Pd6BBi2 (space group Fm-3m) was studied in r2SCAN, where its bulk modulus K equals 132 GPa.

fergusonite SmNbO$_4$ was studied in r2SCAN, where its bulk modulus K equals 140 GPa.

Within r2SCAN, Sr$_4$Zn$_3$In (space group Pmm2, no. 25) is found to have a bulk modulus K of 27 GPa.

Within r2SCAN, Sc3AuZn2 (space group P-3m1) is found to have a bulk modulus K of 93 GPa.

Within r2SCAN, Sr$_3$Ga$_2$TaO$_9$ (space group P-3m1, no. 164) is found to have a bulk modulus K of 173 GPa.

SrCuAu$_4$Zn$_2$ (space group R-3m, no. 166) was studied in r2SCAN, where its bulk modulus K equals 82 GPa.

LaInWO6 (space group P-31c) was studied in r2SCAN, where its bulk modulus K equals 133 GPa.

Within r2SCAN, LaScAu$_4$ (space group P4/mmm, no. 123) is found to have a bulk modulus K of 103 GPa.

In experiments on NbC (Fm-3m), the bulk modulus is 296 GPa. rock-salt NbC (space group Fm-3m, no. 225) was studied in r2SCAN, where its bulk modulus K equals 313 GPa.

Within r2SCAN, Cu$_6$NbVSe$_8$ (space group P-42m, no. 111) is found to have a bulk modulus K of 39 GPa.

Within r²SCAN+rVV10, BaSrOTe (space group P4/nmm, no. 129) is found to have a bulk modulus K of 44 GPa.

NbNiIn (space group F-43m) was studied in r2SCAN, where its bulk modulus K equals 150 GPa.